DFT results

monoclinic Zr2As3NS12 (Pm, #6) / DFT (r2SCAN) / ⟨d⟩ from the N site to its 3 NNs 1.783 Å